AlMg2Pd [P63/mmc] was studied in GGA-PBEsol, where its wavenumber of the lowest-lying optical phonon at the Brillouin zone centre (negative if imaginary) equals 86.96 cm^-1.

The Pt_W defect in C40 Si2W (1-in-9 replacement) was studied in GGA-PBEsol, where its ΔE_sub equals 1.99 eV.

GaN6Sc5 [C2/m] was studied in revPBE0, where its calculated widest band gap in the vicinity of the Fermi level equals 2.220 eV and its calculated electronic gap between occupied and empty levels equals 2.220 eV.

Within HSE, the Ir_Al defect in 2H-AlN (1-in-24 replacement) is found to have a calculated widest band gap in the vicinity of the Fermi level of 2.235 eV, a calculated electronic gap between occupied and empty levels of 2.235 eV and a total spin moment per cell of 2 Bohr magnetons. Experimentally, undoped AlN (wurtzite, P63mc) has a band gap of 6.1 eV (0 K).

Within GGA-PBEsol, ZrAuGa [P3m1] is found to have an electronic density of states near the Fermi level (within about 0.4 eV) of 0.353 states/eV per atom.

AlAuZr [F-43m] was studied in N12, where its volume equals 20.3 A^3/atom.

A neutral N vacancy (site 2 of 4) in Nb3V2CN4 [P3m1] (40-atom cell) was studied in r²SCAN, where its electronic density of states near the Fermi level (within about 0.4 eV) equals 0.384 states/eV per atom.

Within r²SCAN, Zn substituting for Au in Ba2CaAu [P4/mmm] (1 in 8) is found to have a ΔE_sub of 1.23 eV.